DFT results

r²SCAN predicts that HfPbO$_2$S [P4/mmm, no. 123] has a theoretical lowest direct bandgap of 1.840 eV.
HSE06@PBE predicts that ordered Mg$_{0.75}$Hg$_{0.25}$F$_2$ [Pmmm, no. 47] has a theoretical lowest direct bandgap of 5.142 eV.
PW91 gives BiAlO$_3$ [Pm$\bar{3}$m, no. 221] (in the TiBiO$_3$ lattice) a theoretical lowest direct bandgap of 1.824 eV.
PBE+U predicts that a free-standing 2D crystal of ordered W$_{0.5}$Mo$_{0.5}$Te$_2$ has a theoretical lowest direct bandgap of 0.984 eV.
LDA (VWN) predicts that a free-standing 2D crystal of tin diselenide has a theoretical lowest direct bandgap of 1.032 eV.
B3LYP gives wurtzite indium antimonide [P6$_3$mc, no. 186] (remark: doubtful: the run may have ended in a false, metastable or unconverged electronic or spin state) a theoretical lowest direct bandgap of 0.472 eV. Experiment gives InSb (sphalerite, F-43m) a band gap of 0.18 eV (at Γ).
HSE06 gives AlLuSc$_2$O$_6$ [P$\bar{6}$m2, no. 187] a theoretical lowest direct bandgap of 5.269 eV.
HSE06@PBE gives SnSb$_2$O$_6$ [R3, no. 146] (+1.5% axial strain in the [11$\bar{2}$0] direction) a theoretical lowest direct bandgap of 3.076 eV.